DFT results

With r²SCAN + T-matrix and Boltzmann transport, we obtain for a substitutional Li impurity at the C site in 4H-carborundum in P63mc, #186 (4H polytype, C k site, charge state +3, off-site Li resembling an interstitial-vacancy pair, free-carrier scattering neglected, defect concentration 1×10²⁰ cm⁻³, directionally averaged) (remark: this method missed its lab check on dopants that give free carriers; the defect's scattering is probably a little low) a κ_ph at T = 200 K of 278 W/(m K), a κ_ph at T = 400 K of 124 W/(m K) and a κ_ph at T = 600 K of 86.3 W/(m K).